crystal & system & theory & remark & base-10 logarithm of the forward rate per unoccupied site in s⁻¹, from the gas at 1 Torr, 25 °C & base-10 logarithm of the forward rate per unoccupied site in s⁻¹, from the gas at 1 Torr, 250 °C & base-10 logarithm of the forward rate per unoccupied site in s⁻¹, from the gas at 1 Torr, 600 °C & log10 of the unimolecular rate constant in s⁻¹ at 25 °C, adsorbed state to transition state \\
\hline
Si(111) with one H bonded to every outermost Si atom & etch step (*Si)3SiH + HCl(g) → (*Si)3SiCl + H2(g) (HCl replacing H), 1.15 nm² surface cell & transition-state theory on rev-vdW-DF2//r²SCAN+rVV10 & r2SCAN+rVV10 missed its lab check on barriers & -15.7 & -7.6 & -3.2 & -8.7 \\